- Hf3Si3N8 in R3: DFT-PBE (remark: doubtful) directional harmonic mean hole mass ⟨1/mh*⟩⁻¹ 1.997 m_0
- In2AlPAs2 in Imm2, under +1.5% shear between [010] and [001]: optB86b-vdW directional harmonic mean hole mass ⟨1/mh*⟩⁻¹ 0.109 m_0
- ordered Sn0.125Si0.875C in R3m, -1.5% uniaxial deformation along [0001]: DFT-PBE (remark: doubtful: the gap is so narrow that the bands may be inverted) directional harmonic mean hole mass ⟨1/mh*⟩⁻¹ 0.634 m_0
- Cs2Zn3N2S in P6/mmm: DFT-PBE (remark: doubtful: the gap is so narrow that the bands may be inverted) directional harmonic mean hole mass ⟨1/mh*⟩⁻¹ 0.658 m_0